Formula & System & Theory & Remark & Result \\
\hline
bare amorphous HfO₂ surface & reaction Ru(dmbd)(CO)3 → Ru(dmbd)(CO)2* + CO (Ru(dmbd)(CO)3 = tricarbonyl(2,3-dimethylbutadiene)ruthenium), 1.19 nm² cell & rev-vdW-DF2//r2SCAN+rVV10 & not checked against measurements; one patch of a glass that a learned potential made & reaction energy from the separated reactants to the adsorbed products 0.03 eV; reaction energy from the separated reactants to the separated products 0.06 eV \\
pristine (100) surface of TiN & reaction [C6H6N]* + TiBr4 → Br* + [C6H6N]TiBr3 at a full inhibitor layer of aniline (bound by aniline → C6H6N* + ½ H2; 4.5 per nm²), 1.78 nm² cell & optB88-vdW//r2SCAN+rVV10 & not checked against measurements & apparent barrier (transition state vs. separated reactants) 1.60 eV; activation barrier from the adsorbed state 2.17 eV \\